Calculated properties

formula & symmetry & system & theory & remark & strain energy E$_s$ [meV/atom] & uniaxial stress σ (positive in tension) [GPa] \\
\hline
Mo3PtS7Te & Pm & +2.4% uniaxial strain along [100] & GFN1-xTB (tight binding) & doubtful: it relaxed to a cell whose proportions differ from the given one's by over 8% & 3.325 & 2.276 \\